DFT results

Compound  Space group  System  Method  Result
SnInNa₂  F4̄3m  -  GGA-PBEsol  density of states within about 0.2 eV of the Fermi energy 0.592 states/eV per atom; avg. Fermi velocity v_F 6.736 10⁵ m/s; elastic stiffness c11 25.61 GPa; elastic stiffness c12 30.05 GPa; elastic stiffness c44 8.39 GPa
body-centered cubic Mo  -  -  LDA  density of states within about 0.2 eV of the Fermi energy 0.632 states/eV per atom; avg. Fermi velocity v_F 7.886 10⁵ m/s
WNbS₄  P6̄m2  +4.5% biaxial strain parallel to (0001)  GFN1-xTB (tight binding)  density of states within about 0.2 eV of the Fermi energy 0.817 states/eV per atom; energy difference ΔE with respect to the unstrained lattice 37.83 meV atom⁻¹; mean in-plane stress σ_∥ (positive = tensile) 7.332 GPa
PtTaS₄  C2/m  at a pressure of 4 GPa  PBE+D3(BJ)  density of states within about 0.2 eV of the Fermi energy 0.553 states/eV per atom